First-principles data

* MnS2 (P-1): LDA (remark: doubtful: the gap is so narrow that the bands may be inverted) average electron effective mass 5.22 m0
* InAlO3 (R32): LDA average electron effective mass 0.25 m0
* Cd8S3Se5Te4Zn4 (P1): r2SCAN average electron effective mass 0.12 m0
* AlInS3 (R3c): PBEsol average electron effective mass 0.14 m0
* BaO6PbTi2 (I4mm): LDA (remark: doubtful) average electron effective mass 0.62 m0
* AlInN5Sc3 (I4mm): PBEsol (remark: doubtful: the gap is so narrow that the bands may be inverted) average electron effective mass 0.24 m0
* ClCrO (Pmmn), two-dimensional (2D) nanosheet, layer number N = 1: r2SCAN average electron effective mass 1.16 m0
* Cl12Cs4Ga2LiNa (R3m): r2SCAN+D3(BJ) average electron effective mass 0.86 m0
* In2BrI (Amm2): LDA average electron effective mass 0.18 m0
* Ga7AsP3Sb3 (R3): PBEsol average electron effective mass 0.03 m0
* Bi2Sb4Te9 (Cm): r2SCAN+D3(BJ) average electron effective mass 0.12 m0
* Al3As3InSb (R3m): PBE average electron effective mass 0.08 m0
* Janus SnSSe (P3m1), sheet, 1 layer: PBE+D3(BJ) average electron effective mass 0.35 m0
* BaO3Zr (I4/mcm): LDA average electron effective mass 0.48 m0
* GeHfO8TiZr (P2): revTPSS (remark: doubtful) average electron effective mass 1.23 m0
* CsGeCl3 (P21/m): PBE average electron effective mass 1.36 m0
* Al2In3P5 (Imm2): LDA average electron effective mass 0.35 m0
* Cd2PbSeTe2 (Cm): LAK average electron effective mass 0.43 m0
* BiSbSeTe2 (R3m): GLLB-SC (remark: doubtful: the gap is so narrow that the bands may be inverted) average electron effective mass 0.18 m0
* BiO4SSeY3 (Amm2): PBE average electron effective mass 0.97 m0
* KLi4O5Ta (P-1): LDA (remark: doubtful) average electron effective mass 3.89 m0
* AlGa2In2P5 (R3m): r2SCAN average electron effective mass 0.13 m0
* Ca3O14SnTa4 (R-3m): PBEsol average electron effective mass 0.74 m0
* AsGaP2 (Cm): optB88-vdW average electron effective mass 0.25 m0